First-principles data

gaseous [Al(OEt)3]2 | PBE0-D3(BJ) | minimum Al-O distance from the central atom to a ligand: 1.696 Å | longest Al–O distance from central atom to ligand: 1.829 Å | central Al atomic charge from intrinsic atomic orbitals: 1.38 e | atoms-in-molecules (AIM) charge of the central Al atom: 2.55 e | spacing between the two central atoms: 2.773 Å
gaseous Al(dmamp)3, dmamp: 1-dimethylamino-2-methyl-2-propoxo | PBE0-D3(BJ) | minimum Al-O distance from the central atom to a ligand: 1.719 Å | longest Al–O distance from central atom to ligand: 1.764 Å | minimum Al-N distance from the central atom to a ligand: 2.137 Å | longest Al–N distance from central atom to ligand: 4.465 Å | central Al atomic charge from intrinsic atomic orbitals: 1.22 e | atoms-in-molecules (AIM) charge of the central Al atom: 2.54 e
gaseous Al(acac)3⁻, doublet, anion of: tris(acetylacetonato)aluminium | ωB97X-D3(BJ) | shortest central atom–ligand distance d(Al–O): 1.818 Å | longest Al–O distance from the central atom to a ligand: 1.951 Å | smallest angle subtended at aluminum by two bonded oxygen atoms: 86 degrees | widest O–Al–O angle: 173 degrees
gaseous Al(dmap)3, dmap: 1-dimethylamino-2-propoxo | PBE0-D3(BJ) | minimum Al-O distance from the central atom to a ligand: 1.735 Å | longest Al–O distance from central atom to ligand: 1.770 Å | minimum Al-N distance from the central atom to a ligand: 2.110 Å | longest Al–N distance from central atom to ligand: 4.043 Å | central Al atomic charge from intrinsic atomic orbitals: 1.24 e | atoms-in-molecules (AIM) charge of the central Al atom: 2.54 e
gaseous [Al(OtBu)3]2 | PBE0-D3(BJ) | minimum Al-O distance from the central atom to a ligand: 1.690 Å | longest Al–O distance from central atom to ligand: 1.831 Å | central Al atomic charge from intrinsic atomic orbitals: 1.33 e | atoms-in-molecules (AIM) charge of the central Al atom: 2.55 e | spacing between the two central atoms: 2.773 Å
alumina (Al2O3) (space group R-3c), corundum-type structure, in shear on (11-20) along [1-100], other stresses relaxed | r2SCAN meta-GGA (remark: past the first instability in r2SCAN) | smallest aluminum–oxygen separation at maximum stress between atoms that were neighbours at zero strain: 1.78 Å | largest separation of initially neighbouring aluminum and oxygen atoms at the highest stress reached: 2.29 Å
gaseous AlO(OH)⁺, doublet, cation of: hydroxooxoaluminium | ωB97X-D3(BJ) | shortest central atom–ligand distance d(Al–O): 1.588 Å | longest Al–O distance from the central atom to a ligand: 1.705 Å | O–Al–O valence angle: 180 degrees